First-principles data

HSE06 hybrid DFT predicts that NaBa17Cr12S36 [C2, No. 5] has an atomic volume of 23.5 Å3/atom.
r2SCAN meta-GGA gives Li2MgSnS4 [Pmn2_1, No. 31] an atomic volume of 22.2 Å3/atom.